Relaxed structures from a DFT study of a Ge dangling bond (backed by three Ge) near the interface of GeO2 on Ge(001)

They can include metastable forms and reference structures, such as a clean host or a free molecule. Learned potentials proposed many of the starting structures, and made any amorphous part.

A reaction's end (Ge124H8NO63, net moment 1 μB), relaxed in r2SCAN:
196
Lattice="11.3532 0 0 0 11.3532 0 0.4811 -0.3806 28.5721" pbc="T T T"
O 8.222 1.956 0.002
O 4.928 5.004 0.089
O 5.859 0.504 0.592
O 8.754 8.283 0.608
O 3.155 2.909 0.825
H 11.156 5.41 1.019
Ge 9.816 9.557 1.286
Ge 7.233 1.357 1.351
Ge 1.99 1.691 1.419
Ge 1.851 7.359 1.381
Ge 4.279 4.129 1.494
Ge 7.561 7.241 1.492
Ge 3.731 8.981 1.542
Ge 10.173 4.373 1.557
H 5.736 6.548 2.581
Ge 0.12 8.439 2.731
Ge 3.073 11.188 2.667
Ge 8.566 11.154 2.687
Ge 0.153 2.728 2.76
Ge 5.897 2.831 2.792
Ge 2.882 5.62 2.819
Ge 5.657 8.19 2.881
Ge 8.701 5.665 2.98
Ge 4.478 1.278 4.139
Ge 10.022 1.262 4.107
Ge 1.507 4.158 4.229
Ge 7.154 9.772 4.194
Ge 1.503 9.936 4.157
Ge 7.214 4.235 4.277
Ge 10.163 7.054 4.301
Ge 4.216 6.931 4.442
Ge 3.003 2.714 5.557
Ge 8.652 2.726 5.584
Ge 8.649 8.444 5.631
Ge 5.819 11.243 5.642
Ge 11.428 11.276 5.611
Ge 0.16 5.577 5.699
Ge 5.76 5.558 5.735
Ge 2.839 8.492 5.686
Ge 1.541 1.337 6.992
Ge 7.251 1.313 7.046
Ge 10.055 4.14 7.044
Ge 7.224 7.024 7.049
Ge 4.365 4.098 7.094
Ge 1.528 7.005 7.128
Ge 4.365 9.852 7.054
Ge 10.043 9.855 7.074
Ge 2.943 -0.076 8.434
Ge 8.63 5.579 8.437
Ge 8.646 -0.084 8.501
Ge 0.148 2.742 8.451
Ge 5.817 2.703 8.479
Ge 2.977 5.572 8.501
Ge 5.802 8.43 8.466
Ge 11.439 8.414 8.501
Ge 4.361 1.309 9.876
Ge 10.099 1.327 9.895
Ge 1.542 4.149 9.908
Ge 7.231 4.169 9.86
Ge 4.417 6.994 9.901
Ge 10.021 6.979 9.897
Ge 1.56 9.835 9.857
Ge 7.209 9.845 9.908
Ge 5.746 -0.109 11.301
Ge 11.522 -0.12 11.291
Ge 2.986 2.733 11.32
Ge 8.68 2.792 11.264
Ge 5.822 5.554 11.31
Ge 11.461 5.572 11.3
Ge 2.99 8.44 11.282
Ge 8.621 8.403 11.32
Ge 7.18 1.397 12.587
Ge 1.601 1.264 12.729
Ge 1.561 7.009 12.655
Ge 7.207 6.975 12.744
Ge 10.103 9.813 12.693
Ge 4.394 4.161 12.752
Ge 10.078 4.164 12.762
Ge 4.361 9.837 12.785
Ge 8.603 -0.033 13.897
Ge 11.55 2.691 14.098
Ge 2.941 5.607 14.103
Ge 11.561 8.392 14.137
Ge 5.832 2.73 14.15
Ge 8.659 5.609 14.176
Ge 5.762 8.374 14.164
Ge 2.971 -0.109 14.28
Ge 7.302 9.861 15.328
Ge 10.047 1.243 15.375
Ge 1.611 4.117 15.511
Ge 7.241 4.169 15.575
Ge 4.261 7.021 15.627
Ge 10.167 6.966 15.579
Ge 4.511 1.265 15.654
Ge 1.543 9.781 15.729
Ge 9.156 8.946 16.587
Ge 10.877 10.766 16.73
Ge 8.929 2.876 16.779
Ge 6.017 -0.22 16.91
Ge 3.333 3.032 16.919
Ge 11.337 5.263 16.909
Ge 5.628 5.463 16.895
O 10.073 4.096 17.318
Ge 2.951 8.407 17.27
O 4.481 4.255 17.534
H 6.899 0.633 17.818
O 6.377 6.44 18.188
O 8.41 8.828 18.206
O 8.468 2.145 18.333
H 0.558 5.615 18.26
O 10.8 0.156 18.356
O 2.553 2.432 18.393
Ge 4.699 9.721 18.394
O 2.089 7.416 18.542
O 3.95 11.076 19.261
O 10.687 7.48 19.373
O 6.758 3.907 19.555
Ge 9.208 8.394 19.695
O 5.505 8.743 19.65
O 1.12 9.726 19.669
Ge 8.265 3.022 19.82
Ge 6.36 7.221 19.759
Ge 0.981 7.987 19.784
Ge 11.091 10.782 19.907
Ge 2.635 2.949 20.057
O 9.649 4.014 20.18
O 3.864 4.163 20.293
O 1.139 3.753 20.42
O 7.962 7.464 20.469
O 9.736 9.844 20.536
Ge 5.525 4.403 20.717
Ge 3.991 0.225 20.919
O 5.651 6.13 20.947
O 11.544 0.722 20.95
O 2.892 1.564 21.086
O 8.068 1.911 21.153
O 5.627 0.691 21.327
Ge 10.992 3.889 21.288
O 1.35 7.548 21.436
O 3.522 10.229 21.912
Ge 6.599 1.91 22.105
O 10.952 5.418 22.084
O 5.903 3.518 22.181
Ge 11.282 1.092 22.636
O 10.746 2.748 22.578
O 5.703 8.395 22.561
Ge 0.524 6.714 22.744
O 10.078 0.01 23.227
Ge 4.462 9.497 23.18
O 3.406 2.872 23.593
O 10.553 7.57 23.553
O 1.327 0.957 23.678
O 7.029 1.526 23.735
O 7.768 6.446 23.677
Ge 6.17 7.188 23.773
O 1.784 6.234 23.868
H 3.949 3.548 24.017
O 4.734 6.156 24.03
O 3.279 8.634 24.136
O 5.085 10.827 24.134
Ge 9.334 6.74 24.528
Ge 6.621 0.098 24.64
Ge 2.143 2.208 24.591
Ge 3.229 6.945 24.579
O 7.998 10.368 24.644
Ge 9.585 -0.222 24.895
O 1.007 3.486 24.933
O 10.076 5.246 25.071
O 6.132 8.304 25.143
O 10.638 9.919 25.555
H 9.525 1.048 25.715
O 8.927 7.777 25.888
O 2.921 1.442 25.957
Ge 11.236 4.292 25.98
O 6.477 0.686 26.286
O 3.07 6.754 26.32
Ge 7.286 8.052 26.418
O 1.861 10.091 26.552
O 10.348 3.019 26.8
O 11.785 7.75 26.924
Ge 11.612 9.486 26.907
O 6.705 6.498 26.973
Ge 2.765 0.124 27.079
O 0.843 5.108 27.202
Ge 1.695 6.635 27.451
O 7.076 9.467 27.454
O 4.299 10.741 27.505
Ge 6.038 10.931 27.547
H 4.308 8.122 27.688
O 8.019 4.206 27.77
Ge 9.361 3.192 28.256
H 5.794 8.473 28.331
Ge 6.945 5.469 28.377
O 10.954 10.024 28.443
O 1.855 0.704 28.454
N 4.887 8.073 28.519

A reaction's end (Ge124H8NO63, net moment 1 μB), relaxed in r2SCAN:
196
Lattice="11.3532 0 0 0 11.3532 0 0.4811 -0.3806 28.5721" pbc="T T T"
O 4.915 5.077 0.163
O 5.851 0.585 0.613
O 3.172 2.904 0.777
O 8.556 8.252 0.774
H 11.109 5.451 1.001
Ge 9.743 9.482 1.326
Ge 7.251 1.395 1.382
Ge 1.97 1.745 1.433
Ge 1.818 7.293 1.354
Ge 4.259 4.111 1.517
Ge 10.158 4.38 1.531
Ge 3.63 9.008 1.581
Ge 7.471 7.128 1.689
Ge 3.048 11.236 2.631
Ge 0.113 8.397 2.73
Ge 8.608 11.193 2.691
Ge 0.162 2.782 2.762
Ge 5.906 2.847 2.821
Ge 2.887 5.609 2.834
Ge 5.715 8.374 2.808
Ge 8.74 5.606 3.05
Ge 4.469 1.292 4.137
Ge 10.075 1.274 4.106
Ge 1.528 9.909 4.125
Ge 7.162 9.857 4.176
Ge 1.518 4.176 4.258
Ge 7.246 4.191 4.334
Ge 4.388 6.934 4.278
Ge 10.17 7.055 4.333
Ge 5.835 -0.071 5.643
Ge 3.014 2.724 5.562
Ge 8.703 2.704 5.606
Ge 2.952 8.449 5.575
Ge 8.636 8.473 5.607
Ge 0.124 11.27 5.597
Ge 0.185 5.597 5.725
Ge 5.803 5.573 5.725
Ge 1.566 1.336 6.996
Ge 7.249 7.04 7.047
Ge 4.391 9.846 7.016
Ge 10.062 9.863 7.049
Ge 7.276 1.322 7.056
Ge 4.385 4.122 7.078
Ge 10.085 4.148 7.054
Ge 1.606 7.03 7.084
Ge 2.971 -0.086 8.414
Ge 8.658 5.594 8.431
Ge 8.675 -0.081 8.494
Ge 0.175 2.744 8.453
Ge 5.843 2.73 8.464
Ge 3.008 5.59 8.492
Ge 0.142 8.431 8.455
Ge 5.82 8.439 8.456
Ge 4.392 1.312 9.849
Ge 1.584 9.845 9.849
Ge 10.119 1.333 9.893
Ge 1.574 4.16 9.897
Ge 7.254 4.187 9.853
Ge 4.439 7.008 9.899
Ge 10.074 6.994 9.866
Ge 7.234 9.848 9.896
Ge 0.192 -0.112 11.283
Ge 5.772 -0.099 11.287
Ge 3.015 2.734 11.3
Ge 8.701 2.805 11.255
Ge 5.844 5.565 11.304
Ge 11.492 5.583 11.287
Ge 8.658 8.408 11.295
Ge 3.013 8.454 11.278
Ge 7.198 1.409 12.575
Ge 1.585 7.019 12.648
Ge 1.627 1.273 12.717
Ge 4.417 4.164 12.74
Ge 10.101 4.176 12.748
Ge 7.236 6.987 12.727
Ge 10.123 9.819 12.682
Ge 4.381 9.851 12.778
Ge 8.617 -0.026 13.881
Ge 5.848 2.733 14.145
Ge 11.573 2.701 14.08
Ge 2.963 5.61 14.091
Ge 5.785 8.383 14.149
Ge 11.578 8.395 14.128
Ge 8.678 5.619 14.162
Ge 2.994 -0.096 14.276
Ge 10.067 1.251 15.349
Ge 7.313 9.874 15.319
Ge 1.629 4.125 15.501
Ge 7.257 4.179 15.559
Ge 4.282 7.025 15.614
Ge 10.182 6.97 15.571
Ge 4.526 1.274 15.661
Ge 1.559 9.788 15.716
Ge 9.164 8.949 16.569
Ge 10.885 10.769 16.703
Ge 8.95 2.885 16.752
Ge 6.026 -0.222 16.916
Ge 3.342 3.044 16.921
Ge 11.354 5.267 16.897
Ge 5.64 5.463 16.889
O 10.102 4.088 17.313
Ge 2.959 8.406 17.258
O 4.484 4.27 17.544
H 6.909 0.621 17.832
H 0.575 5.617 18.25
O 6.395 6.422 18.192
O 8.402 8.829 18.184
O 10.787 0.163 18.328
O 8.465 2.149 18.298
O 2.547 2.451 18.395
Ge 4.705 9.709 18.394
O 2.092 7.427 18.542
O 10.679 7.486 19.343
O 3.935 11.043 19.279
O 6.733 3.88 19.546
Ge 9.197 8.393 19.672
O 5.495 8.72 19.656
O 1.106 9.739 19.66
Ge 8.252 3.01 19.788
Ge 6.361 7.205 19.758
Ge 0.968 8 19.766
Ge 11.067 10.785 19.876
Ge 2.621 2.949 20.063
O 9.621 4.018 20.162
O 3.85 4.159 20.324
O 1.127 3.748 20.451
O 7.963 7.463 20.463
O 9.721 9.841 20.516
Ge 5.52 4.386 20.723
Ge 3.969 0.208 20.929
O 11.483 0.735 20.922
O 5.667 6.112 20.959
O 2.874 1.551 21.078
O 8.057 1.873 21.101
Ge 10.957 3.89 21.277
O 5.609 0.648 21.355
O 1.301 7.571 21.43
O 3.493 10.242 21.964
Ge 6.608 1.875 22.078
O 10.905 5.423 22.071
O 5.909 3.482 22.178
Ge 11.198 1.086 22.603
O 10.667 2.744 22.556
O 5.689 8.412 22.589
Ge 0.479 6.719 22.727
O 9.998 0.008 23.218
Ge 4.44 9.499 23.217
O 1.257 0.924 23.623
O 3.381 2.806 23.604
O 10.521 7.57 23.573
O 7.079 1.469 23.694
O 7.741 6.45 23.685
O 1.756 6.219 23.82
Ge 6.142 7.179 23.774
H 3.895 3.497 24.039
O 4.712 6.135 23.994
O 3.271 8.617 24.179
O 5.09 10.798 24.204
Ge 2.063 2.167 24.545
Ge 9.297 6.743 24.54
Ge 6.637 0.087 24.646
Ge 3.2 6.906 24.553
O 7.999 10.334 24.741
O 0.926 3.455 24.837
Ge 9.597 -0.239 24.908
O 9.989 5.217 25.04
O 6.092 8.238 25.187
O 10.748 9.952 25.505
H 9.543 1.024 25.738
O 2.77 1.385 25.937
Ge 11.154 4.232 25.906
O 8.878 7.747 25.942
O 6.495 0.766 26.264
O 3.031 6.629 26.279
Ge 7.247 8.082 26.474
O 10.267 2.963 26.732
O 11.748 7.663 26.772
O 1.902 9.965 26.79
Ge 11.589 9.39 26.903
Ge 2.678 0.144 27.137
O 0.755 5.013 27.141
O 6.584 6.664 27.258
Ge 1.617 6.531 27.397
O 6.89 9.495 27.485
O 4.282 10.902 27.545
Ge 6.027 -0.277 27.559
H 3.776 8.805 27.618
O 8.004 4.238 27.692
H 4.474 7.345 27.963
H 5.386 8.702 27.958
Ge 9.339 3.204 28.216
N 4.465 8.335 28.206
O 10.8 9.862 28.394
O 1.765 0.767 28.483
Ge 6.987 5.443 28.47
O 8.66 1.607 28.559

A reaction's end (Ge124H8NO63, net moment 1 μB), relaxed in r2SCAN:
196
Lattice="11.3532 0 0 0 11.3532 0 0.4811 -0.3806 28.5721" pbc="T T T"
O 5.087 4.805 0.111
H 3.713 6.75 0.217
O 5.917 0.269 0.721
O 8.617 8.218 0.791
O 3.046 3.013 0.876
H 11.107 5.436 0.996
Ge 2.431 7.246 0.974
Ge 7.231 1.296 1.288
Ge 9.809 9.444 1.318
Ge 1.866 1.799 1.43
Ge 3.805 9.302 1.433
Ge 4.313 4.065 1.531
Ge 10.14 4.387 1.537
Ge 7.457 7.139 1.659
Ge 0.22 8.309 2.669
Ge 8.677 11.214 2.674
Ge 2.955 11.286 2.655
Ge 5.925 2.748 2.807
Ge 0.136 2.83 2.816
Ge 2.965 5.652 2.814
Ge 5.734 8.455 2.771
Ge 8.72 5.627 3.05
Ge 4.443 1.29 4.136
Ge 10.078 1.3 4.131
Ge 1.499 9.882 4.115
Ge 7.188 9.912 4.149
Ge 1.526 4.257 4.234
Ge 7.232 4.173 4.297
Ge 4.406 7.011 4.252
Ge 10.177 7.093 4.3
Ge 3 2.762 5.548
Ge 5.822 -0.065 5.64
Ge 8.684 2.719 5.62
Ge 2.954 8.48 5.585
Ge 8.625 8.492 5.596
Ge 0.118 11.271 5.602
Ge 0.166 5.635 5.719
Ge 5.8 5.592 5.684
Ge 1.564 1.351 6.981
Ge 10.087 4.159 7.049
Ge 7.247 7.044 7.029
Ge 4.397 9.855 7.028
Ge 10.05 9.873 7.046
Ge 7.257 1.333 7.057
Ge 4.382 4.152 7.055
Ge 1.599 7.049 7.079
Ge 2.973 -0.063 8.412
Ge 8.655 5.605 8.426
Ge 8.656 -0.075 8.498
Ge 0.167 2.748 8.452
Ge 5.828 2.75 8.461
Ge 2.994 5.597 8.489
Ge 5.819 8.436 8.458
Ge 11.484 8.443 8.458
Ge 7.25 4.197 9.848
Ge 1.578 9.862 9.841
Ge 4.384 1.33 9.855
Ge 10.11 1.338 9.891
Ge 1.566 4.161 9.898
Ge 4.432 7.009 9.898
Ge 10.065 7.001 9.869
Ge 7.229 9.846 9.902
Ge 5.764 -0.094 11.285
Ge 11.537 -0.107 11.286
Ge 3.004 2.742 11.313
Ge 8.689 2.808 11.255
Ge 5.835 5.566 11.307
Ge 11.48 5.583 11.29
Ge 8.652 8.408 11.308
Ge 3 8.457 11.271
Ge 7.192 1.407 12.579
Ge 1.577 7.018 12.648
Ge 1.611 1.278 12.726
Ge 7.228 6.98 12.736
Ge 10.123 9.82 12.69
Ge 4.414 4.165 12.751
Ge 10.09 4.175 12.752
Ge 4.371 9.852 12.773
Ge 8.617 -0.023 13.885
Ge 11.553 2.699 14.097
Ge 2.955 5.612 14.098
Ge 5.772 8.379 14.148
Ge 11.572 8.389 14.137
Ge 5.846 2.728 14.155
Ge 8.666 5.606 14.178
Ge 2.982 -0.097 14.276
Ge 7.313 9.865 15.306
Ge 10.047 1.251 15.378
Ge 1.62 4.122 15.507
Ge 7.255 4.16 15.588
Ge 4.274 7.024 15.623
Ge 10.175 6.958 15.58
Ge 4.521 1.266 15.663
Ge 1.553 9.789 15.722
Ge 9.155 8.939 16.573
Ge 10.874 10.761 16.714
Ge 8.934 2.864 16.822
Ge 3.333 3.035 16.927
Ge 11.345 5.255 16.916
Ge 5.631 5.453 16.895
Ge 6.034 11.122 16.902
O 10.105 4.067 17.339
Ge 2.959 8.42 17.264
O 4.465 4.269 17.547
H 6.92 0.621 17.807
O 6.408 6.396 18.19
O 8.389 8.828 18.182
O 10.758 0.155 18.333
H 0.572 5.624 18.261
O 8.452 2.121 18.366
O 2.529 2.445 18.39
Ge 4.726 9.704 18.39
O 2.078 7.458 18.541
O 3.998 11.078 19.24
O 10.68 7.512 19.329
O 6.704 3.827 19.598
O 5.497 8.696 19.644
Ge 9.183 8.388 19.674
O 1.088 9.775 19.682
Ge 6.353 7.173 19.762
Ge 0.962 8.033 19.774
Ge 8.218 2.962 19.874
Ge 11.032 10.801 19.897
Ge 2.594 2.917 20.071
O 9.59 3.986 20.185
O 1.102 3.73 20.428
O 3.841 4.1 20.356
O 7.96 7.434 20.453
O 9.692 9.839 20.523
Ge 5.502 4.351 20.777
Ge 3.969 0.202 20.908
O 11.392 0.773 20.932
O 5.634 6.087 20.945
O 2.801 1.485 21.045
O 8.036 1.875 21.233
Ge 10.945 3.899 21.278
O 5.576 0.713 21.356
O 1.313 7.598 21.428
O 3.513 10.161 21.845
O 10.905 5.469 21.994
Ge 6.57 1.867 22.207
O 5.905 3.498 22.258
Ge 11.169 1.119 22.628
O 10.684 2.792 22.594
O 5.731 8.374 22.584
Ge 0.503 6.714 22.714
Ge 4.438 9.447 23.133
O 9.968 0.058 23.254
O 3.359 2.82 23.516
O 1.243 0.961 23.624
O 10.568 7.556 23.593
O 7.781 6.442 23.676
O 6.949 1.436 23.841
O 1.8 6.164 23.757
Ge 6.195 7.19 23.816
H 3.946 3.449 23.952
O 4.771 6.127 23.997
O 3.257 8.574 24.085
O 5.038 10.761 24.098
Ge 2.064 2.219 24.515
Ge 9.335 6.707 24.538
Ge 3.233 6.875 24.489
Ge 6.554 -0.029 24.733
O 7.985 10.299 24.67
O 0.981 3.539 24.847
Ge 9.532 -0.225 24.933
O 10.042 5.176 24.994
O 6.171 8.249 25.222
O 10.742 10.023 25.539
H 9.412 1.021 25.779
O 2.754 1.506 25.934
Ge 11.205 4.27 25.935
O 8.94 7.634 25.975
O 3.071 6.661 26.217
O 6.249 0.413 26.379
Ge 7.339 8.075 26.526
O 10.365 2.976 26.778
O 0.482 7.78 26.787
O 1.936 10.136 26.84
Ge 11.641 9.506 26.917
Ge 2.631 0.364 27.224
O 0.771 5.127 27.16
Ge 1.689 6.623 27.337
O 6.528 6.688 27.289
O 7.282 9.508 27.481
O 8.181 4.403 27.628
H 3.868 9.149 27.597
Ge 5.835 10.678 27.715
H 5.162 8.155 27.843
O 4.169 0.125 27.954
N 4.751 9.057 28.104
Ge 9.348 3.207 28.204
Ge 7.005 5.434 28.434
O 10.844 9.902 28.43
O 1.564 0.993 28.478
O 8.514 1.666 28.465

A reaction's end (Ge124H8NO63, net moment 1 μB), relaxed in r2SCAN:
196
Lattice="11.3532 0 0 0 11.3532 0 0.4811 -0.3806 28.5721" pbc="T T T"
O 4.914 5.077 0.163
O 5.851 0.585 0.613
O 3.172 2.904 0.777
O 8.555 8.252 0.773
H 11.108 5.452 1
Ge 9.742 9.482 1.325
Ge 7.251 1.395 1.381
Ge 1.969 1.745 1.432
Ge 1.817 7.293 1.353
Ge 4.258 4.111 1.517
Ge 10.157 4.38 1.531
Ge 3.629 9.008 1.581
Ge 7.47 7.128 1.688
Ge 3.046 11.236 2.63
Ge 0.112 8.396 2.729
Ge 8.608 11.193 2.69
Ge 0.162 2.782 2.761
Ge 5.905 2.847 2.82
Ge 2.887 5.609 2.833
Ge 5.715 8.374 2.807
Ge 8.739 5.606 3.049
Ge 4.468 1.292 4.136
Ge 10.075 1.274 4.105
Ge 1.527 9.909 4.124
Ge 7.161 9.857 4.175
Ge 1.517 4.176 4.258
Ge 7.246 4.191 4.334
Ge 4.387 6.934 4.277
Ge 10.169 7.055 4.332
Ge 5.835 -0.071 5.642
Ge 3.013 2.724 5.561
Ge 8.702 2.704 5.606
Ge 2.952 8.449 5.575
Ge 8.636 8.473 5.606
Ge 0.124 11.271 5.597
Ge 0.185 5.598 5.724
Ge 5.802 5.573 5.724
Ge 1.565 1.337 6.995
Ge 7.249 7.04 7.046
Ge 4.391 9.846 7.016
Ge 10.062 9.863 7.048
Ge 7.275 1.322 7.056
Ge 4.384 4.122 7.077
Ge 10.085 4.148 7.054
Ge 1.605 7.031 7.083
Ge 2.97 -0.085 8.413
Ge 8.657 5.594 8.43
Ge 8.674 -0.081 8.494
Ge 0.174 2.744 8.453
Ge 5.843 2.73 8.464
Ge 3.007 5.59 8.491
Ge 0.142 8.431 8.454
Ge 5.82 8.439 8.455
Ge 4.391 1.312 9.849
Ge 1.583 9.845 9.848
Ge 10.119 1.334 9.892
Ge 1.573 4.16 9.896
Ge 7.254 4.187 9.853
Ge 4.438 7.008 9.899
Ge 10.073 6.994 9.865
Ge 7.234 9.848 9.896
Ge 0.191 -0.112 11.283
Ge 5.771 -0.099 11.286
Ge 3.015 2.734 11.299
Ge 8.701 2.805 11.254
Ge 5.843 5.566 11.303
Ge 11.491 5.583 11.287
Ge 8.657 8.408 11.294
Ge 3.013 8.454 11.277
Ge 7.197 1.409 12.575
Ge 1.585 7.019 12.648
Ge 1.627 1.273 12.716
Ge 4.416 4.164 12.739
Ge 10.1 4.176 12.748
Ge 7.235 6.987 12.726
Ge 10.123 9.819 12.682
Ge 4.381 9.851 12.778
Ge 8.617 -0.026 13.88
Ge 5.847 2.733 14.144
Ge 11.573 2.701 14.079
Ge 2.962 5.611 14.09
Ge 5.784 8.384 14.148
Ge 11.578 8.395 14.127
Ge 8.678 5.62 14.161
Ge 2.993 -0.096 14.275
Ge 10.067 1.251 15.349
Ge 7.312 9.874 15.318
Ge 1.628 4.125 15.5
Ge 7.257 4.179 15.559
Ge 4.281 7.025 15.613
Ge 10.181 6.97 15.57
Ge 4.525 1.274 15.66
Ge 1.559 9.788 15.716
Ge 9.163 8.949 16.568
Ge 10.885 10.769 16.703
Ge 8.95 2.885 16.751
Ge 6.026 -0.221 16.915
Ge 3.342 3.045 16.92
Ge 11.353 5.268 16.896
Ge 5.64 5.463 16.888
O 10.102 4.088 17.312
Ge 2.958 8.407 17.257
O 4.484 4.27 17.543
H 6.909 0.621 17.832
H 0.575 5.618 18.248
O 6.395 6.422 18.191
O 8.402 8.829 18.183
O 10.787 0.163 18.328
O 8.464 2.149 18.297
O 2.546 2.452 18.394
Ge 4.704 9.709 18.393
O 2.092 7.428 18.543
O 10.679 7.486 19.343
O 3.935 11.043 19.278
O 6.732 3.879 19.545
Ge 9.197 8.392 19.671
O 5.494 8.72 19.655
O 1.105 9.74 19.661
Ge 8.251 3.01 19.788
Ge 6.361 7.205 19.757
Ge 0.968 8.001 19.766
Ge 11.066 10.786 19.876
Ge 2.62 2.948 20.062
O 9.621 4.018 20.161
O 3.849 4.158 20.323
O 1.126 3.749 20.451
O 7.962 7.462 20.462
O 9.72 9.842 20.515
Ge 5.519 4.386 20.722
Ge 3.968 0.208 20.929
O 11.48 0.737 20.921
O 5.666 6.112 20.957
O 2.873 1.551 21.077
O 8.056 1.873 21.101
Ge 10.956 3.891 21.277
O 5.608 0.649 21.354
O 1.301 7.572 21.43
O 3.493 10.241 21.963
Ge 6.607 1.876 22.078
O 10.904 5.424 22.07
O 5.908 3.483 22.177
Ge 11.196 1.087 22.602
O 10.667 2.745 22.556
O 5.688 8.412 22.588
Ge 0.478 6.72 22.727
O 9.997 0.009 23.218
Ge 4.44 9.499 23.217
O 1.256 0.924 23.622
O 3.38 2.806 23.602
O 10.52 7.57 23.573
O 7.078 1.47 23.694
O 7.74 6.45 23.685
O 1.755 6.22 23.82
Ge 6.141 7.179 23.774
H 3.891 3.5 24.035
O 4.712 6.135 23.993
O 3.271 8.617 24.179
O 5.089 10.798 24.203
Ge 2.062 2.167 24.544
Ge 9.296 6.743 24.54
Ge 6.637 0.088 24.646
Ge 3.199 6.906 24.553
O 7.999 10.334 24.74
O 0.926 3.455 24.837
Ge 9.597 -0.239 24.908
O 9.989 5.217 25.04
O 6.091 8.238 25.186
O 10.748 9.952 25.504
H 9.543 1.023 25.739
O 2.771 1.384 25.935
Ge 11.154 4.232 25.905
O 8.877 7.747 25.942
O 6.494 0.767 26.264
O 3.03 6.63 26.279
Ge 7.246 8.082 26.474
O 10.267 2.963 26.731
O 11.748 7.663 26.772
O 1.902 9.966 26.79
Ge 11.589 9.39 26.903
Ge 2.677 0.145 27.136
O 0.755 5.013 27.141
O 6.582 6.664 27.257
Ge 1.617 6.531 27.397
O 6.889 9.495 27.485
O 4.281 10.903 27.546
Ge 6.027 -0.277 27.559
H 3.775 8.808 27.619
O 8.003 4.238 27.692
H 4.472 7.346 27.961
H 5.384 8.703 27.957
Ge 9.338 3.204 28.215
N 4.463 8.337 28.205
O 10.799 9.863 28.393
O 1.764 0.769 28.482
Ge 6.986 5.443 28.469
O 8.66 1.607 28.559
